Computed values

At the DFT (PBEsol) level, ScIn2AlN4 [Cm] (remark: doubtful) shows a hole mass (harmonic mean over directions) of 1.198 m_e.
At the PBE+D3 level, monoclinic SiGeAs$_2$O [P2$_1$] shows a hole mass (harmonic mean over directions) of 0.439 m_e and an energy of mixing from Si2As2O and Ge2As2O in the Cmc21 structure of -10.31 meV/atom.
At the LAK level, orthorhombic Al$_3$PAs$_2$ [Imm2] shows a hole mass (harmonic mean over directions) of 0.319 m_e.
According to DFT (PBEsol), rhombohedral Tl$_3$AsS$_3$ [R3m] has a hole mass (harmonic mean over directions) of 0.362 m_e.
At the optB88-vdW level, Sc5InY2N8 [Pm] shows a hole mass (harmonic mean over directions) of 0.446 m_e.
According to GLLB-SC, a sheet of 2H-MoTe2 [P63/mmc] (1 layer) has a hole mass (harmonic mean over directions) of 0.663 m_e.
According to r2SCAN meta-GGA, tetragonal HfGeSi$_4$N$_8$ [I$\bar{4}$] (remark: doubtful) has a hole mass (harmonic mean over directions) of 2.249 m_e.
According to DFT-LDA, a 2D form of β-ZrNCl (3 monolayers) has a hole mass (harmonic mean over directions) of 1.280 m_e.
According to r2SCAN meta-GGA, monoclinic HfGe$_2$SiO$_8$ [Pm] has a hole mass (harmonic mean over directions) of 1.538 m_e.
According to DFT-LDA, monoclinic CdZnSb$_3$I [Cc] (remark: doubtful) has a hole mass (harmonic mean over directions) of 0.587 m_e.
According to PBE+D3(BJ), a 2D form of monoclinic WMoS$_3$Se [Cm] (2 monolayers) has a hole mass (harmonic mean over directions) of 1.095 m_e.
At the SCAN level, triclinic In$_3$AlGa$_2$P$_5$As [P1] shows a hole mass (harmonic mean over directions) of 0.194 m_e.
According to DFT-LDA, K2NaSb [P63mc] has a hole mass (harmonic mean over directions) of 0.941 m_e.
According to DFT (PBEsol), orthorhombic Ba$_2$BiSbO$_4$Cl$_2$ [Amm2] has a hole mass (harmonic mean over directions) of 3.088 m_e, a shear modulus (Hill average) of 22.41 GPa, a Young's modulus (Hill average) of 57.72 GPa, a highest zone-centre vibration of the computed cell of 568.7 cm⁻¹, an energy of mixing from BaSbO2Cl and BaBiO2Cl in the Cmcm structure of -0.740 meV/atom and a Poisson's ratio (Hill average) of 0.288.
At the DFT (PBE) level, tetragonal Ba$_4$Hf$_2$ZrPbO$_{12}$ [I4/mmm] (remark: doubtful) shows a hole mass (harmonic mean over directions) of 1.555 m_e.
According to r2SCAN meta-GGA, monoclinic Mg$_2$Cd$_2$HgSe$_5$ [C2] has a hole mass (harmonic mean over directions) of 0.407 m_e.
At the DFT (PBEsol) level, orthorhombic Cs$_2$AgVO$_4$ [Cmc2$_1$] (remark: doubtful) shows a hole mass (harmonic mean over directions) of 4.307 m_e.
At the GLLB-SC level, monoclinic WMo$_2$S$_3$Se$_3$ [Cm] shows a hole mass (harmonic mean over directions) of 0.791 m_e.
At the TPSS level, orthorhombic Pb$_4$HfZrSn$_2$O$_{12}$ [Amm2] shows a hole mass (harmonic mean over directions) of 0.627 m_e.
According to GLLB-SC, a 2D form of monoclinic TiSn$_2$S$_6$ [C2/m] (1 layer thick) has a hole mass (harmonic mean over directions) of 0.378 m_e.
According to PW91, trigonal Ba$_3$SrTaNbO$_9$ [P3m1] (remark: doubtful) has a hole mass (harmonic mean over directions) of 1.902 m_e.
According to DFT (PBE), monoclinic CdZn$_2$SSe$_2$ [Cm] has a hole mass (harmonic mean over directions) of 0.246 m_e, a shear modulus (Hill average) of 23.80 GPa, a Young's modulus (Hill average) of 62.57 GPa, a Poisson's ratio (Hill average) of 0.315 and a longitudinal speed of sound in a polycrystal of 4.209 km/s.
At the DFT (PBEsol) level, Li6SbAs [Amm2] shows a hole mass (harmonic mean over directions) of 0.445 m_e and an energy of mixing from Li3Sb and Li3As in the P63/mmc structure of 9.644 meV/atom.
At the PBE+U level, cubic BaPbTiSnO$_6$ [F$\bar{4}$3m] (remark: doubtful) shows a hole mass (harmonic mean over directions) of 1.657 m_e.
According to DFT (PBEsol), rhombohedral YLuSc$_2$O$_6$ [R3] (remark: doubtful) has a hole mass (harmonic mean over directions) of 1.235 m_e.
According to LDA (VWN), trigonal Sc$_2$Ge$_2$Se$_2$S$_3$ [P3m1] has a hole mass (harmonic mean over directions) of 0.765 m_e.
According to DFT (PBEsol), monoclinic CdZn$_3$O$_4$ [Cm] (remark: doubtful: the gap is so narrow that the bands may be inverted) has a hole mass (harmonic mean over directions) of 0.206 m_e.
According to mBJ, Al8SbAs5Bi2 [I-42m] (remark: doubtful) has a hole mass (harmonic mean over directions) of 0.234 m_e.
According to PBEsol+D3(BJ), Na4SiGeS6 [Cm] has a hole mass (harmonic mean over directions) of 1.531 m_e.
At the DFT (PBEsol) level, trigonal TiSi$_3$O$_8$ [P3m1] shows a hole mass (harmonic mean over directions) of 1.473 m_e.
At the DFT-LDA level, monoclinic MoSeTe [Cm] shows a hole mass (harmonic mean over directions) of 1.545 m_e.
According to DFT-LDA, Sc8AlGaN10 [P-1] (remark: doubtful: the gap is so narrow that the bands may be inverted) has a hole mass (harmonic mean over directions) of 0.410 m_e.